Calculations on orthorhombic Ag₂MgCr₂O₈ (silver magnesium chromium oxide) [Amm2] with r²SCAN yield an effective electron mass in the a direction of 1.9 m₀, an electron m* (∥ b) of 2.2 m₀ and an electron m* (∥ c) of 17 m₀. With r²SCAN, we obtain for monoclinic Na₃In₂RhO₆ (sodium indium rhodium oxide) [C2/m] an electron m* (∥ b) of 0.39 m₀, an electron effective mass in a direction tilted 6 degrees from the a axis of 0.40 m₀ and an electron effective mass m_e* at 6° from the (001) normal of 0.42 m₀. With r²SCAN, we obtain for rhombohedral ordered In₀.₅Al₀.₅BO₃ [R3̄] an effective mass of electrons in the (001) plane of 0.57 m₀ and an electron m* (∥ c) of 0.89 m₀. With r²SCAN+rVV10, we obtain for Ta2Se9 [C2/c] an effective mass m_n* for electrons 9° away from the c axis of 0.40 m₀, an electron m* (∥ b) of 2.1 m₀ and an electron eff. mass (9° off the (100) normal) of 2.1 m₀. With r²SCAN+U, we obtain for Sr2ZrWO6 [P-1] an electron effective mass in a direction tilted 3 degrees from the a axis of 0.46 m₀, an effective electron mass along a direction 3° from [010] of 0.48 m₀ and an effective mass of electrons along the ab-plane normal of 18 m₀. Calculations on HgSnGeO5 [C2/c] with r²SCAN yield an electron m* (∥ b) of 0.24 m₀, a m_e* (10° from [101]) of 0.29 m₀ and a m_e* (7° from [101̄]) of 0.35 m₀. With r²SCAN+rVV10, we obtain for C12H8N2O4S2 [C2/c] a m_e* (10° from [101]) of 5.2 m₀ and a m_e* (22° from [101̄]) of 15 m₀. Calculations on monoclinic KOH·H₂O [P2₁/c] with r²SCAN yield an electron m* (∥ b) of 0.47 m₀, an effective mass m_n* for electrons 3° away from the c axis of 0.49 m₀ and an electron eff. mass (3° off the (100) normal) of 0.51 m₀. With r²SCAN, we obtain for monoclinic BC₉F₅KN₃ [P2₁/c] an electron m* (∥ c) of 0.92 m₀, an electron m* (∥ b) of 1.2 m₀ and an electron effective mass perpendicular to the bc plane of 4.9 m₀. Calculations on LaMg2H7 [P41212] with r²SCAN yield an effective mass of electrons in the (001) plane of 1.2 m₀ and an electron m* (∥ c) of 2.0 m₀. Calculations on rhombohedral BaOsCl₆ (barium osmium chloride) [R3̄m] with r²SCAN+rVV10 yield an effective mass of electrons in the (001) plane of 7.9 m₀ and an electron m* (∥ c) of 6.5 m₀. With r²SCAN+rVV10, we obtain for monoclinic Br₂Cl₄RuTl₂ [C2/m] an effective mass m_n* for electrons 8° away from the c axis of 1.7 m₀, an electron m* (∥ b) of 3.4 m₀ and an electron eff. mass (8° off the (100) normal) of 4.5 m₀.